Simulation summary

At the r2SCAN with HSE06 band edges level, a substitutional W impurity at the Si site in silicon carbodiimide nitride [Aea2] shows a zero-phonon line for electron capture in charge state +1 of 3.03 eV, a Franck-Condon shift d<sub>FC</sub> for capture of an electron by a center of charge +1 of 0.69 eV, a mean phonon energy E<sub>ph</sub> for capture of an electron by the +1 charge state of 119 meV, a classical barrier for nonradiative electron capture in the +1 charge state of 1.98 eV and a full width at half maximum of the emission band at 300 K for electron capture at charge +1 of 0.68 eV.